DFT results

HSE06 predicts that neutral interstitial Ag in Ag2CaSr2 [P4/mbm, tetragonal] (30-atom supercell) has a D(E) averaged from about 0.4 eV below to about 0.4 eV above EF of 0.557 states/eV per atom. r2SCAN predicts that Al substituting for Si in Y5Si3 [P63/mcm] (1 in 12) has a D(E) averaged from about 0.4 eV below to about 0.4 eV above EF of 0.581 states/eV per atom. r2SCAN predicts that the neutral Ne interstitial in hcp Ba [P6_3/mmc, hexagonal] (36-atom supercell) has a D(E) averaged from about 0.4 eV below to about 0.4 eV above EF of 1.710 states/eV per atom. r2SCAN+SOC predicts that Cu substituting for Zn in Ba3Au2Zn2P4 [P-3m1] (1 in 8) has a D(E) averaged from about 0.4 eV below to about 0.4 eV above EF of 0.100 states/eV per atom. HISS gives a neutral Nb-on-Au antisite in Nb5Au2 [I4/mmm] (35-atom cell) a D(E) averaged from about 0.4 eV below to about 0.4 eV above EF of 0.695 states/eV per atom. WC gives Sn substituting for As in SrFe2PAs [I4mm] (1 in 5) a D(E) averaged from about 0.4 eV below to about 0.4 eV above EF of 0.722 states/eV per atom. HISS gives a Ba atom occupying a Rb lattice site in RbF2 [I4/mmm, tetragonal] (1/8 substitution) a D(E) averaged from about 0.4 eV below to about 0.4 eV above EF of 0.789 states/eV per atom. AM05 predicts that a C atom occupying an O lattice site (site 8 of 9) in Ti5O9 [P-1, triclinic] (1/18 substitution) has a D(E) averaged from about 0.4 eV below to about 0.4 eV above EF of 0.512 states/eV per atom, a total spin moment per cell of 0.002 μ_B and a largest on-site spin moment of 0.000 μ_B. PBEsol gives a Sb atom occupying a Mg lattice site (11-fold site) in beta′-Mg9Si5 (1/18 substitution) a D(E) averaged from about 0.4 eV below to about 0.4 eV above EF of 0.202 states/eV per atom. r2SCAN predicts that W8LaC9 [R3m, rhombohedral] (distant pair) has a D(E) averaged from about 0.4 eV below to about 0.4 eV above EF of 0.344 states/eV per atom. r2SCAN gives a Mg atom occupying a Ti lattice site in Zn6AgTi [P4/mmm, tetragonal] (1/4 substitution) a D(E) averaged from about 0.4 eV below to about 0.4 eV above EF of 0.337 states/eV per atom. mBEEF gives a Sn atom occupying a Ga lattice site in GaZnIr2 [Fm-3m, cubic] (1/8 substitution) (remark: doubtful) a D(E) averaged from about 0.4 eV below to about 0.4 eV above EF of 0.269 states/eV per atom. LDA gives V2WSi6 [C222] a D(E) averaged from about 0.4 eV below to about 0.4 eV above EF of 0.414 states/eV per atom. BEEF-vdW gives a Ga atom occupying a Zn lattice site (9-fold site) in Al7Zn4Y3 [C2/m, monoclinic] (1/12 substitution) a D(E) averaged from about 0.4 eV below to about 0.4 eV above EF of 0.360 states/eV per atom. r2SCAN+D3(BJ)+SOC predicts that Nb2TaSi2 [P4/mbm, tetragonal] has a D(E) averaged from about 0.4 eV below to about 0.4 eV above EF of 0.498 states/eV per atom. LDA predicts that a Sb atom occupying a Co lattice site in L12 Co3Ta (1/24 substitution) has a D(E) averaged from about 0.4 eV below to about 0.4 eV above EF of 0.980 states/eV per atom. GAM gives a neutral Y-on-Pt antisite defect (4-fold site) in Pt3FeY2Ge4 [P-4m2, tetragonal] (30-atom supercell) a D(E) averaged from about 0.4 eV below to about 0.4 eV above EF of 0.604 states/eV per atom, a spin polarisation in the vicinity of the Fermi level of -28.88 % and a largest on-site spin moment of 2.586 μ_B. MS-PBEl gives a neutral Ru-on-P antisite defect (9-fold site) in Ru6YP4 [P-6m2, hexagonal] (33-atom supercell) (remark: doubtful: the average over energy may be far from the value at the Fermi level itself, and can even change the other way) a D(E) averaged from about 0.4 eV below to about 0.4 eV above EF of 0.394 states/eV per atom. r2SCAN predicts that a Ta atom occupying a W lattice site in Al2ZnW [I-4m2, tetragonal] (1/9 substitution) has a D(E) averaged from about 0.4 eV below to about 0.4 eV above EF of 0.203 states/eV per atom. r2SCAN gives a neutral Co-on-Pt antisite defect in PtCoNb2 [P4/mmm, tetragonal] (32-atom supercell) a D(E) averaged from about 0.4 eV below to about 0.4 eV above EF of 0.806 states/eV per atom. PBEsol predicts that Zn substituting for Mn (site 3 of 3) in Mn7Fe9 [Pm-3m] (1 in 14) has a D(E) averaged from about 0.4 eV below to about 0.4 eV above EF of 1.349 states/eV per atom, a spin polarisation in the vicinity of the Fermi level of 49.16 % and a largest on-site spin moment of 1.932 μ_B. PBEsol gives Pd substituting for Ru (13-fold site) in Ti2Ta2NbRu5 [P4/mmm] (1 in 20) a D(E) averaged from about 0.4 eV below to about 0.4 eV above EF of 0.630 states/eV per atom. PBEsol gives a Pb atom occupying an In lattice site in InTi2Hf [P4/mmm, tetragonal] (1/8 substitution) a D(E) averaged from about 0.4 eV below to about 0.4 eV above EF of 1.187 states/eV per atom. HSE06 predicts that SnAu2Ag2 [Cm, monoclinic] has a D(E) averaged from about 0.4 eV below to about 0.4 eV above EF of 0.233 states/eV per atom, a Hill shear modulus of 18.54 GPa, a VRH Young's modulus of 52.11 GPa, an isotropic Poisson ratio (VRH) of 0.405, a longitudinal wave velocity of the polycrystalline aggregate of 2.997 km/s and a polycrystalline transverse sound velocity of 1.197 km/s. HSE06 predicts that rock-salt CdTe has a D(E) averaged from about 0.4 eV below to about 0.4 eV above EF of 0.380 states/eV per atom. PBEsol predicts that a Ga atom occupying a Si lattice site in Pd3Pt3Ge2Si [P-6, hexagonal] (25% Ga doping) has a D(E) averaged from about 0.4 eV below to about 0.4 eV above EF of 0.251 states/eV per atom. OFR2 gives Al5Ni2Rh2Ir [R3m, rhombohedral] a D(E) averaged from about 0.4 eV below to about 0.4 eV above EF of 0.416 states/eV per atom. HSE06+D3(BJ) gives I substituting for Se (site 6 of 8) in TiVSn2Se8 [P1] (1 in 16) a D(E) averaged from about 0.4 eV below to about 0.4 eV above EF of 0.209 states/eV per atom, a spin polarisation in the vicinity of the Fermi level of 12.60 %, a total spin moment per cell of 2.778 μ_B and a largest on-site spin moment of 1.681 μ_B. HSE06 gives a W atom occupying a Ti lattice site (site 2 of 2) in NbTi3Ge8 [C222, orthorhombic] (1/6 substitution) a D(E) averaged from about 0.4 eV below to about 0.4 eV above EF of 0.309 states/eV per atom. GAM gives a neutral Mn interstitial in Mg14MnBi [P-6m2] (32-atom cell) a D(E) averaged from about 0.4 eV below to about 0.4 eV above EF of 0.514 states/eV per atom, a spin polarisation in the vicinity of the Fermi level of -22.03 %, a total spin moment per cell of 11.2 μ_B and a largest on-site spin moment of 4.120 μ_B. LDA gives In4Ni [R-3m, rhombohedral] a D(E) averaged from about 0.4 eV below to about 0.4 eV above EF of 0.489 states/eV per atom. r2SCAN gives Cu substituting for Ag in Ba4Rh2Ag [I-42d] (1 in 4) a D(E) averaged from about 0.4 eV below to about 0.4 eV above EF of 0.487 states/eV per atom.